Ba2InO6Pt in Fm-3m, substitutional N impurity at the O site (N_O), 1 of 24 replaced; MACE-MPA-0 (machine-learned potential); substitution energy: 4.0 eV
CoSn2 in I4/mcm, Ge substituting for Co, 1 in 8; LDA (remark: doubtful: it includes the strain energy of another functional's geometry); substitution energy: 1.7 eV
Au3Ni3Te8 in R-3m, substitutional Ga impurity at the Au site (Ga_Au) (4-fold site), 1 of 6 replaced; PET-OMat-S (machine-learned potential); substitution energy: -0.1 eV
Cs2PuCl6 in P-3m1, Se substituting for Cl, 1 in 18; r2SCAN (remark: doubtful: the cell isn't fully relaxed); substitution energy: 2.3 eV
Au7Zn in Fm-3m, Hg substituting for Zn, 1 in 4; r2SCAN; substitution energy: 0.5 eV
TeTi3 in P1, substitutional Se impurity at the Te site (Se_Te), 1 of 8 replaced; r2SCAN; substitution energy: -1.0 eV
As4Ga5Sb in Cm, substitutional Pb impurity at the Ga site (Pb_Ga) (site 2 of 5), 1 of 15 replaced; vdW-DF (remark: doubtful: it includes the strain energy of another functional's geometry); substitution energy: 1.2 eV
Cu3N in Pm-3m, V substituting for Cu, 1 in 24; PBEsol; substitution energy: 0.3 eV
Au2BaBiIn in I-4m2, substitutional Ga impurity at the In site (Ga_In), 1 of 5 replaced; PET-MAD-S 1.6 (machine-learned potential); substitution energy: 0.3 eV
MoSi2-type AlCr2, substitutional Re impurity at the Cr site (Re_Cr), 1 of 18 replaced; vdW-DF-cx (remark: doubtful: it includes the strain energy of another functional's geometry); substitution energy: -0.2 eV
MoO8TiV2 in Immm, substitutional N impurity at the O site (N_O) (next to 1 Mo, 1 Ti and 1 V), 1 of 24 replaced; HSE06 (remark: doubtful: it includes the strain energy of another functional's geometry); substitution energy: 3.0 eV
NiRh3Zn4 in P4/mmm, substitutional Au impurity at the Rh site (Au_Rh) (8-fold site), 1 of 12 replaced; r2SCAN; substitution energy: 0.0 eV